{"compound": "Ti(NH)F adsorbed on TiN(100) exposing both N and Ti atoms", "method": "rev-vdW-DF2", "nearest-neighbour Ti_ads–N_surf distance [Å]": 1.88, "d_min(Ti_ads-Ti_surf) [Å]": 2.83, "nearest-neighbour F_ads–Ti_surf distance [Å]": 2.20, "nearest-neighbour N_ads–Ti_surf distance [Å]": 2.07, "titanium–fluorine bond length in the adsorbate [Å]": 1.94, "titanium–nitrogen bond length in the adsorbate [Å]": 1.85}